GeMgPt (space group Pnma, no. 62), wavelength: 633, thickness: 10 by PBEsol => smallest eigenvalue of the plasma frequency tensor 4.28 eV, ratio of the second-largest to the largest principal plasma energy 0.86, optical reflectivity at a wavelength of 633 nm 73 %, −ε_1/ε_2 at 633 nm 1.15, CIE L* 84, a* value 0.00
N₄Ta₃ (space group Pm-3m, no. 221), wavelength: 633, thickness: 10 by PBEsol => smallest eigenvalue of the plasma frequency tensor 7.69 eV, spectral width of the transparent region above the lowest plasmon frequency 0.00 eV, optical reflectivity at a wavelength of 633 nm 17 %, −ε_1/ε_2 at 633 nm 0.00, CIE L* 66, a* value -13
Hf₂NaS₄ (space group P2/m, no. 10) by r2SCAN => smallest eigenvalue of the plasma frequency tensor 0.92 eV, solar absorptance of a flat surface 67 %, −ε_1/ε_2 at 633 nm 0.00, optical reflectivity at a wavelength of 633 nm 13 %, daylight transmittance at a film thickness of 10 nm 90 %, difference in %R between polarizations (λ = 633 nm) 8 points
Ba5Cu42P10 (space group P4/mmm), wavelength: 800, thickness: 10 by r2SCAN => smallest eigenvalue of the plasma frequency tensor 2.24 eV, ratio of the second-largest to the largest principal plasma energy 1, optical reflectivity at a wavelength of 800 nm 83 %, −ε_1/ε_2 at 800 nm 2.66, CIE L* 73, a* value 5
Hg3TaS2 (space group R3m), wavelength: 633, thickness: 10 by r2SCAN => smallest eigenvalue of the plasma frequency tensor 1.83 eV, optical reflectivity at a wavelength of 633 nm 38 %, −ε_1/ε_2 at 633 nm 0.00, CIE L* 70, a* value -2, b* -1
NbTa₂ (space group I4/mmm, no. 139), wavelength: 885, thickness: 10 by r2SCAN => smallest eigenvalue of the plasma frequency tensor 7.72 eV, energy E_pl of the lowest-lying plasmon 13.82 eV, spectral width of the transparent region above the lowest plasmon frequency 0.00 eV, optical reflectivity at a wavelength of 885 nm 85 %, −ε_1/ε_2 at 885 nm 2.16, CIE L* 71
BaCuGeF (space group P4/nmm), wavelength: 633, thickness: 10 by PBEsol => smallest eigenvalue of the plasma frequency tensor 0.28 eV, spectral width of the transparent region above the lowest plasmon frequency 0.00 eV, optical reflectivity at a wavelength of 633 nm 40 %, −ε_1/ε_2 at 633 nm 0.00, CIE L* 66, a* value 9
CsTaTe₃ (space group P6₃/mmc, no. 194), wavelength: 633, thickness: 10 by r2SCAN => smallest eigenvalue of the plasma frequency tensor 0.97 eV, optical reflectivity at a wavelength of 633 nm 35 %, −ε_1/ε_2 at 633 nm 0.00, CIE L* 61, a* value 7, b* 11
Ag₃ClCs₂ (space group P-3m1, no. 164), wavelength: 633, thickness: 10 by r2SCAN => smallest eigenvalue of the plasma frequency tensor 0.36 eV, spectral width of the transparent region above the lowest plasmon frequency 0.42 eV, optical reflectivity at a wavelength of 633 nm 64 %, −ε_1/ε_2 at 633 nm 1.08, CIE L* 80, a* value -4
Ca2N (space group P-3m1) by r2SCAN => smallest eigenvalue of the plasma frequency tensor 0.91 eV, solar absorptance of a flat surface 66 %, daylight transmittance at a film thickness of 200 nm 6 %
H₄Na₄Rh (space group I4/m, no. 87) by r2SCAN+rVV10 => smallest eigenvalue of the plasma frequency tensor 2.47 eV, solar absorptance of a flat surface 60 %, −ε_1/ε_2 at 633 nm 0.00, optical reflectivity at a wavelength of 633 nm 36 %, daylight transmittance at a film thickness of 10 nm 88 %, difference in %R between polarizations (λ = 633 nm) 77 points
N₂YZr (space group I4₁/amd, no. 141) by r2SCAN => smallest eigenvalue of the plasma frequency tensor 5.71 eV, solar absorptance of a flat surface 32 %, −ε_1/ε_2 at 633 nm 3.43, optical reflectivity at a wavelength of 633 nm 80 %, T_vis (10 nm film) 91 %
Al₅Pt₄Si₃ (space group P-43m, no. 215), wavelength: 532, thickness: 10 by PBEsol => smallest eigenvalue of the plasma frequency tensor 5.63 eV, spectral width of the transparent region above the lowest plasmon frequency 0.00 eV, optical reflectivity at a wavelength of 532 nm 26 %, −ε_1/ε_2 at 532 nm 0.00, CIE L* 72, a* value 29
GeNaNi (space group P4/nmm, no. 129), wavelength: 633, thickness: 10 by r2SCAN => smallest eigenvalue of the plasma frequency tensor 0.76 eV, optical reflectivity at a wavelength of 633 nm 57 %, −ε_1/ε_2 at 633 nm 0.52, CIE L* 74, a* value 6, b* 16
ordered PdIn₀.₇₅Ga₀.₂₅ (space group Im-3m, no. 229), wavelength: 633, thickness: 10 by PBEsol => smallest eigenvalue of the plasma frequency tensor 7.17 eV, ratio of the second-largest to the largest principal plasma energy 1, optical reflectivity at a wavelength of 633 nm 57 %, −ε_1/ε_2 at 633 nm 0.60, CIE L* 76, a* value 4
LuTe (space group P-6m2, no. 187) by r2SCAN+rVV10 => smallest eigenvalue of the plasma frequency tensor 2.82 eV, solar absorptance of a flat surface 65 %, −ε_1/ε_2 at 532 nm 0.00, optical reflectivity at a wavelength of 532 nm 35 %, daylight transmittance at a film thickness of 10 nm 42 %